Q: What does PW91 give for the (11-20) TaPbSe2 surface [P-6m2, no. 187] (6.8 Å thick) (remark: doubtful)?
A: The average DOS within approximately ±0.2 eV of the Fermi level is 0.306 states/eV per atom.

Q: What does LDA give for the (100) VMnSi4 surface [C2/m, no. 12] (15.1 Å thick) (remark: doubtful)?
A: The average DOS within approximately ±0.2 eV of the Fermi level is 0.670 states/eV per atom.

Q: What does RPBE give for the (111) fcc Cu surface (8.4 Å thick)?
A: The average DOS within approximately ±0.2 eV of the Fermi level is 0.340 states/eV per atom.

Q: What does PBEsol give for the (11-20) ordered In0.5Ga0.5Te surface [R-3m, no. 166] (6.4 Å thick)?
A: The average DOS within approximately ±0.2 eV of the Fermi level is 0.313 states/eV per atom.